DFT results

Compound  Space group  Method  Result
Mg3HgS4  Pmn21  r²SCAN  elastic stiffness C11 86.2 GPa; elastic stiffness C12 49.0 GPa; elastic stiffness C13 42.2 GPa; elastic stiffness C22 86.0 GPa; elastic stiffness C23 42.1 GPa; elastic stiffness C33 94.4 GPa
LaY2Co2  C2/c  r²SCAN  elastic stiffness C44 18.6 GPa; elastic stiffness C55 14.7 GPa; elastic stiffness C66 33.8 GPa; elastic stiffness C15 -6.1 GPa; elastic stiffness C25 -4.6 GPa; elastic stiffness C35 2.5 GPa
Y4N2SeS2  C2/m  r²SCAN  elastic stiffness C46 -5.9 GPa
Y₂BiGaS₆  P2₁/m, #11  r2SCAN+rVV10  elastic stiffness C46 -1.7 GPa
B1 CdS  -  r²SCAN  elastic stiffness C11 137 GPa; elastic stiffness C12 55.2 GPa; elastic stiffness C44 37.3 GPa
Sr₂AgF₆  P1̄, #2  r²SCAN  elastic stiffness C45 6.3 GPa; elastic stiffness C46 -2.4 GPa; elastic stiffness C56 -1.1 GPa
CaY₁₅O₂₄  C2, #5  r²SCAN  elastic stiffness C46 -2.0 GPa
Ba₂RhOF₆  Cc, #9  r²SCAN  elastic stiffness C44 32.7 GPa; elastic stiffness C55 35.2 GPa; elastic stiffness C66 29.8 GPa; elastic stiffness C15 -15.5 GPa; elastic stiffness C25 3.3 GPa; elastic stiffness C35 -16.4 GPa
Mg₄Pd₅In  P4/mmm, #123  r²SCAN  elastic stiffness C11 111 GPa; elastic stiffness C12 109 GPa; elastic stiffness C13 101 GPa; elastic stiffness C33 134 GPa; elastic stiffness C44 62.4 GPa; elastic stiffness C66 64.0 GPa
CaLa₂Se₄  P2/m, #10  r2SCAN+rVV10  elastic stiffness C44 25.1 GPa; elastic stiffness C55 29.5 GPa; elastic stiffness C66 27.3 GPa; elastic stiffness C15 -11.7 GPa; elastic stiffness C25 5.0 GPa; elastic stiffness C35 -3.7 GPa
Zn₂FeWO₆  P1, #1  r2SCAN+U  elastic stiffness C45 -0.3 GPa; elastic stiffness C46 6.8 GPa; elastic stiffness C56 0.8 GPa
CaMg₂WO₆  R3, #146  r²SCAN  elastic stiffness C11 246 GPa; elastic stiffness C12 104 GPa; elastic stiffness C13 72.5 GPa; elastic stiffness C33 224 GPa; elastic stiffness C44 63.1 GPa; elastic stiffness C14 7.6 GPa
YWO₄  C2, #5  r2SCAN+U  elastic stiffness C11 295 GPa; elastic stiffness C12 99.8 GPa; elastic stiffness C13 136 GPa; elastic stiffness C22 239 GPa; elastic stiffness C23 103 GPa; elastic stiffness C33 277 GPa
C₈H₈OS₂  P2₁, #4  r2SCAN+rVV10  elastic stiffness C11 19.7 GPa; elastic stiffness C12 9.7 GPa; elastic stiffness C13 6.2 GPa; elastic stiffness C22 17.3 GPa; elastic stiffness C23 9.7 GPa; elastic stiffness C33 27.8 GPa
Sr₄Pd₃Ga  Pmm2, #25  r²SCAN  elastic stiffness C11 56.6 GPa; elastic stiffness C12 30.0 GPa; elastic stiffness C13 26.4 GPa; elastic stiffness C22 64.7 GPa; elastic stiffness C23 28.8 GPa; elastic stiffness C33 47.8 GPa
Sn₂IF₃  C222₁, #20  r²SCAN  elastic stiffness C44 9.7 GPa; elastic stiffness C55 13.2 GPa; elastic stiffness C66 9.5 GPa
CsYbI₃  Pnma, #62  r2SCAN+rVV10  elastic stiffness C44 8.4 GPa; elastic stiffness C55 12.8 GPa; elastic stiffness C66 9.1 GPa
LiSm₂OsO₆  P2₁/c, #14  r²SCAN  elastic stiffness C44 93.1 GPa; elastic stiffness C55 69.2 GPa; elastic stiffness C66 62.8 GPa; elastic stiffness C15 3.9 GPa; elastic stiffness C25 -1.6 GPa; elastic stiffness C35 -3.2 GPa
DyCd₂  P6/mmm, #191  r²SCAN  elastic stiffness C11 134 GPa; elastic stiffness C12 42.1 GPa; elastic stiffness C13 40.9 GPa; elastic stiffness C33 71.8 GPa; elastic stiffness C44 31.5 GPa
W₂CoIr₅  Amm2, #38  r²SCAN  elastic stiffness C44 185 GPa; elastic stiffness C55 154 GPa; elastic stiffness C66 168 GPa
Sm2Co15Ga2  R-3m  r²SCAN  elastic stiffness C11 254 GPa; elastic stiffness C12 122 GPa; elastic stiffness C13 97.4 GPa; elastic stiffness C33 271 GPa; elastic stiffness C44 41.0 GPa; elastic stiffness C14 -9.3 GPa
MnIn2Se2S2  C2  r2SCAN+rVV10  elastic stiffness C46 -0.3 GPa
Sr₂Ag₂BiAs  P6̄m2, #187  r2SCAN+rVV10  elastic stiffness C11 112 GPa; elastic stiffness C12 49.4 GPa; elastic stiffness C13 22.0 GPa; elastic stiffness C33 58.6 GPa; elastic stiffness C44 25.5 GPa
Rb₂CoO₃  Cmce, #64  r2SCAN+U  elastic stiffness C44 10.1 GPa; elastic stiffness C55 19.1 GPa; elastic stiffness C66 11.4 GPa